Calculated properties

[PBE+D3(BJ)] Al₃GaB₄N₈ (Pmm2): CBM effective mass = 0.63 m_0